{"compound": "NiSi (nickel monosilicide)", "space_group": "Pnma", "system": "free-standing [001] nanowire (d = 1.07 nm), 42-atom Ni21Si21 repeat unit", "method": "r²SCAN", "bond deficit of the ideal cut normalised to the bulk bond count (r_cut = 2.72 Å) [%]": 22, "fraction of undercoordinated atoms in the ideal bulk-cut structure [%]": 62}